r²SCAN+rVV10 gives the (0001) surface of PbZrO3 (R-3) (ending in Pb over 3 O) a work of cleavage of 22.0 meV/Å^2 and a tensile surface stress τ averaged over in-plane directions of 0.7 N/m.
r²SCAN+rVV10 gives the Y3C2 (0001) surface (No. 166) (top layer Y, then C) a work of cleavage of 81.3 meV/Å^2 and a tensile surface stress τ averaged over in-plane directions of -0.2 N/m.
r²SCAN+rVV10 predicts that the hexagonal GST (0001) surface (top layer Te, then Ge) has a work of cleavage of 19.0 meV/Å^2 and a tensile surface stress τ averaged over in-plane directions of 0.4 N/m.
r²SCAN+rVV10 predicts that a (010)-oriented surface of ramanite-(Rb) (RbB5O6(OH)4·2H2O) (top layer H, then H) has a work of cleavage of 31.3 meV/Å^2, an empty surface state depth below EC of 0.19 eV and a tensile surface stress τ averaged over in-plane directions of -0.1 N/m.
r²SCAN+rVV10 predicts that the (0001) surface of 1T-TaS2 (P-3m1) (ending in S over Ta) has a work of cleavage of 25.2 meV/Å^2 and a tensile surface stress τ averaged over in-plane directions of -0.1 N/m.
r²SCAN+rVV10 gives the Ta5Se2 (001) surface (No. 139) (top layer Se, then Ta) a work of cleavage of 34.2 meV/Å^2 and a tensile surface stress τ averaged over in-plane directions of 0.2 N/m.
r²SCAN+rVV10 predicts that the (0001) surface of Bi3Se4 (R-3m) (ending in Se over Bi) has a work of cleavage of 19.1 meV/Å^2 and a tensile surface stress τ averaged over in-plane directions of 0.3 N/m.
r²SCAN+rVV10 predicts that a (001)-oriented surface of anorpiment (arsenic trisulfide) (top layer S, then As, S, As, S and S) has a work of cleavage of 19.3 meV/Å^2 and a tensile surface stress τ averaged over in-plane directions of 0.0 N/m.
r²SCAN+rVV10 gives the BaV2F12 (001) surface (No. 5) (top layer F, then F and F) a work of cleavage of 10.5 meV/Å^2 and a tensile surface stress τ averaged over in-plane directions of -0.1 N/m.
r²SCAN+U+rVV10 gives the CoMoTeO6 (001) surface (No. 18) (top layer 2 O, then Mo) a work of cleavage of 35.1 meV/Å^2 and a tensile surface stress τ averaged over in-plane directions of 0.1 N/m.
r²SCAN+rVV10 predicts that the orthorhombic silicon diarsenide (010) surface (top layer As, then 2 As) has a work of cleavage of 21.3 meV/Å^2 and a tensile surface stress τ averaged over in-plane directions of -0.1 N/m.
r²SCAN+rVV10 predicts that the Ni2RhTe6 (0001) surface (No. 162) (top layer 3 Te, then Ni2Rh) has a work of cleavage of 38.5 meV/Å^2 and a tensile surface stress τ averaged over in-plane directions of 0.8 N/m.
r²SCAN+rVV10 gives the Ba8Pt3P (0001) surface (No. 166) (top layer 4 Ba, then Pt3P) a work of cleavage of 35.7 meV/Å^2 and a tensile surface stress τ averaged over in-plane directions of 0.0 N/m.
r²SCAN+rVV10 predicts that the (0001) surface of Bi2In2Se5 (P-3m1) (ending in Se over Bi) has a work of cleavage of 19.3 meV/Å^2 and a tensile surface stress τ averaged over in-plane directions of 0.1 N/m.
r²SCAN+rVV10 predicts that the (0001) surface of InGeS3 (P-31m) (ending in 3 S over Ge) has a work of cleavage of 16.9 meV/Å^2 and a tensile surface stress τ averaged over in-plane directions of 0.0 N/m.
r²SCAN+rVV10 gives the (0001) surface of GaGeTe (R-3m) (ending in Te over Ga) a work of cleavage of 16.3 meV/Å^2 and a tensile surface stress τ averaged over in-plane directions of 0.0 N/m.
r²SCAN+rVV10 gives the zirconium diselenide (0001) surface (No. 166) (top layer Se, then Zr) a work of cleavage of 17.8 meV/Å^2 and a tensile surface stress τ averaged over in-plane directions of -0.1 N/m.
r²SCAN+rVV10 gives the (0001) surface of MgIn2Se2S2 (R-3m) (ending in Se over In) a work of cleavage of 15.8 meV/Å^2 and a tensile surface stress τ averaged over in-plane directions of 0.1 N/m.
r²SCAN+rVV10 predicts that the (0001) surface of TeSe2 (R-3m) (ending in Se over Te) has a work of cleavage of 13.2 meV/Å^2 and a tensile surface stress τ averaged over in-plane directions of 0.0 N/m.
r²SCAN+rVV10 predicts that a (001)-oriented surface of coccinite (mercuric iodide) (top layer I, then Hg) has a work of cleavage of 14.7 meV/Å^2 and a tensile surface stress τ averaged over in-plane directions of 0.1 N/m.
r²SCAN+rVV10 predicts that the CuP10 (011) surface (No. 2) (top layer P, then 3 P) has a work of cleavage of 20.4 meV/Å^2 and a tensile surface stress τ averaged over in-plane directions of 0.1 N/m.
r²SCAN+rVV10 gives the BiAsSe (001) surface (No. 12) (top layer Se, then Bi) a work of cleavage of 29.0 meV/Å^2 and a tensile surface stress τ averaged over in-plane directions of 0.1 N/m.
r²SCAN+rVV10 gives the GeAs2Te4 (0001) surface (No. 166) (top layer Te, then As) a work of cleavage of 21.0 meV/Å^2 and a tensile surface stress τ averaged over in-plane directions of 0.4 N/m.
r²SCAN+rVV10 predicts that the HfGe2F8 (001) surface (No. 12) (top layer Ge, then F) has a work of cleavage of 15.4 meV/Å^2 and a tensile surface stress τ averaged over in-plane directions of 0.1 N/m.